DFT results

crystal	symmetry	functional	calculated energy gap [eV]
orthorhombic Ca1 Cl5 Cs2 Rb1	Pmc2<sub>1</sub>	r²SCAN+rVV10	5.2
cubic Co1 F6 K2 Mn1	Fm-3m	r²SCAN+U	3.6
GdInO3	Pnma	DFT (r2SCAN)	3.4
ThMoPd6	P63/mmc	DFT (r2SCAN)	0.0